Compound, Case, Functional, Remark, Result
a-InGaZnO4 (6.9 OH/nm²), "C atom (bonded to 3 H and O) of intact adsorbed MeOH, 0.86 nm⁻² coverage", HSE06 ΔSCF on r2SCAN+rVV10 geometries, "its lab check passed, but had no case like this; one small patch, and a learned potential made the glass; the surface is metastable, as it has a lower form; at best metastable, as a reacted form is lower", C 1s core-electron binding energy (CEBE) from the adsorbate-free substrate's vacuum level on a scale anchored to one measured line 291.82 eV
In-Ga-O in the amorphous phase (In:Ga at. ratio 1:2), "H atom (of a hydroxyl; nearest O at 0.977 and 1.79 Å; its O has In at 2.09 Å (which has 5 O), In at 2.15 Å (6 O)) at an O vacancy holding two H (charge +2; as one H on metal and a hydroxyl; the missing O was bonded to 1 In and 2 Ga; nearest metals Ga at 1.8 Å, In at 2.1 Å, Ga at 2.2 Å, In at 3.3 Å and Ga at 3.6 Å)", LAK on r2SCAN geometries, "such values missed their lab check, which had only other elements; a learned potential made the glass; the structure isn't a minimum in HSE06", electric quadrupole coupling constant C_Q of the ²H nucleus 0.250 MHz; EFG tensor asymmetry 0.09
clean TiN(100) slab versus an a-Si3N4 slab with mixed termination (4.3 NH2 + 4.3 NH per nm²), "initial uptake of bis(ethylcyclopentadienyl)ruthenium after the inhibitor aniline (100 Pa; a layer with a one-molecule gap in each cell wherever it stays), precursor partial pressure 10 Pa", transition-state theory on r2SCAN+rVV10 (no better than guessing on published processes), "this method missed its lab check on sticking probabilities; first steps on ideal surfaces, not a film's selectivity; one patch of a glass that a learned potential made; the slab has a lower form; this approach missed its lab check on selectivity; uptake on Si3N4 is rough; uptake on TiN(100) may be too low", decimal log of the ratio of uptake rates on TiN(100) and on Si3N4 at 150 °C -30.0; decimal log of the ratio of uptake rates on TiN(100) and on Si3N4 at 250 °C -24.1; decimal log of the ratio of uptake rates on TiN(100) and on Si3N4 at 350 °C -20.2
"aqueous reaction Si(NH2)3-OSiH3 + H2O (Si-O bond cleavage, silicon oxynitride cluster model)", "pure water, 3 explicit water molecules added, via the associative pathway", LC-ωPBE-D3(BJ)/SMD//B3LYP-D4, this method missed its lab check, "free energy of the fourth transition state (forming the Si–O bond) with respect to the isolated reactants at 25 °C 47.1 kJ/mol; relative Gibbs energy of intermediate 4 (adduct, 25 °C, separated reactants taken as zero) -19.0 kJ/mol; Gibbs energy change from the separated reactants to the fifth transition state (Si–O bond rupture) at 25 °C 28.1 kJ/mol; ΔG(separated reactants → product complex) at 25 °C -22.2 kJ/mol"
wurtzite-type AlN with magnesium substituted on 16.7% and hafnium on 16.7% of the cation sites, "(0001) film, equibiaxial strain +3%, one SQS realization (Al32Mg8Hf8N48), single polarization domain", DFT-LDA, not checked against measurements, "e33 3.91 C/m²; e31 -0.73 C/m²; e15 -0.12 C/m²; e31,f piezoelectric coefficient of a substrate-clamped film -4.57 C/m²"
monoclinic gallium oxide, "interstitial Ca atom, lowest-energy structure on the migration pathway", HSE06 hybrid DFT, a rival form or path lies close; not checked against measurements, "relaxation volume ΔV_rel of the +2 charge state, Fermi energy at the valence band edge 19.0 Å³; ΔV_rel (q = +2, E_F = E_C) 33.8 Å³"
aqueous reaction with reactants H2O and SiH(OSiH3)3 and products SiH3(OH) and SiH(OH)(OSiH3)2, "purely implicit solvation in pure water, undissociated molecules at 1 M", DLPNO-CCSD(T)/CBS//B3LYP-D4 plus ωB97M-V/SMD solvation, checked against only a few measurements, Gibbs free energy change for the reaction at 25 °C 9.2 kJ/mol
Al(CH3CH(CH2)CH3)3 adsorbed on Al-terminated θ-CuAl2(001) precovered with 2.7 CH3CH(CH2)CH3 per nm², 1.83 nm² cell, r2SCAN+rVV10//rev-vdW-DF2, "the same calculation in rev-vdW-DF2 missed its lab check on clean surfaces; the layer rearranges into a higher form than its reference, and a lower one may exist; it may split as it lands; the search may have missed a lower arrangement of the layer", "adsorption energy, with more negative values meaning stronger binding -1.49 eV"